{"formula": "MoRuAl4(100) slab", "sg": "Cmmm, No. 65", "case": "6.8 Å thin film", "xc": "DFT (LDA)", "E_vac − EF [eV]": 4.62}
{"formula": "Ag7Cu", "sg": "P4/mmm", "xc": "EAM (force field)", "single-crystal elastic constant C44 [GPa]": 49.31, "Poisson's ratio (Voigt–Reuss–Hill average)": 0.365, "longitudinal sound velocity vl (polycrystalline) [km/s]": 3.863, "transverse sound velocity vt of the polycrystalline aggregate [km/s]": 1.779, "elastic-constant Debye temperature TD [K]": 234.7}
{"formula": "AuCu4(110) slab", "sg": "I4/mmm, No. 139", "case": "3.8 Å thin film", "observed": "Cu0.8Au0.2 (alloy): mean surface energy = 1.16 J/m² (1123 K)", "xc": "DFT (PBEsol)", "specific surface energy [J m-2]": 1.57}
{"formula": "La3Y3ScSe8", "sg": "R-3m, No. 166", "case": "Y(La)⁰, supercell size: 30 atoms, reference: pure elements", "xc": "DFT (r2SCAN)", "formation energy [eV]": 0.47}
{"formula": "gold(III) phosphate", "sg": "C2/c, No. 15", "xc": "DFT (r2SCAN)", "remark": "doubtful", "hole conductivity effective mass (directional harmonic mean) [m₀]": 2.313}
{"formula": "Ba5Bi2P", "sg": "P-1, No. 2", "case": "V(Bi)⁰, supercell size: 32 atoms, reference: pure elements", "xc": "DFT (r2SCAN)", "formation energy [eV]": 3.47}
{"formula": "MgRh3In2(110) slab", "sg": "P4/mmm, No. 123", "case": "6.7 Å thin film", "xc": "DFT (r2SCAN)", "calculated E_gap [eV]": 0.00}
{"formula": "CdHg2ZnS4", "sg": "R3m", "xc": "r2SCANh", "calculated largest Eg near the Fermi energy [eV]": 1.205, "calculated gap between the highest occupied and lowest unoccupied levels [eV]": 1.205}